{"formula": "B6P5As", "sg": "Cm", "xc": "M08-HX", "calculated band gap [eV]": 3.97}